DFT (PBEsol) predicts that the Ti-V compound TiV3 in P4/mmm has an elastic constant C13 of 140.0 GPa, an elastic constant C33 of 229.9 GPa, an elastic constant C44 of 21.83 GPa, a Drude plasma energy (mean over directions) of 7.397 eV, a Drude plasma energy (in the basal plane) of 7.332 eV and a Drude plasma energy (along c) of 7.527 eV.
r2SCAN meta-GGA predicts that aluminum gallium nitride (AlGa5N6) in R3 has an elastic constant C13 of 97.56 GPa, an elastic constant C33 of 397.2 GPa, an elastic constant C44 of 99.64 GPa, a Poisson's ratio (Hill average) of 0.257, a Vickers hardness (empirical estimate) of 17.46 GPa and a longitudinal speed of sound in a polycrystal of 7.911 km/s.